DFT results

According to Boltzmann equation in r²SCAN+U, Ca2VO3 in #12 (temperature: 300, grain: 20) has an average phonon linewidth-to-frequency ratio at room temperature from the Boltzmann transport equation with r2SCAN+U of 0.97 %.
At the r²SCAN+rVV10 level, GeSe2(0001) surface in #164 shows a workfunction of 5.86 eV.
According to r²SCAN+U, Mg7NiO8(100) surface in #123 has a surface formation energy of 1.10 J/m2.
At the r2SCAN level, Nb2C in P-3m1 shows a magnetic moment per atom of 0.00 Bohr magnetons per atom.
At the r2SCAN level, CuMg2AlTe4 in #121 shows a cell volume per atom of 30.5 Å^3/atom.
At the r2SCAN level, the (001) surface of Hf2ZrSnN in Cmcm shows a surface formation energy of 1.80 J/m2.
According to r2SCAN, antiperovskite Sm3InN has a density ρ of 8.01 g/cc, an energy above the lowest-energy combination of other phases of -117 meV atom⁻¹ and a density of states at the Fermi level of 0.36 per eV per atom.
At the r²SCAN+rVV10 level, the (112) surface of Cs2Te3 in Cmc21 shows a surface formation energy of 0.26 J/m2.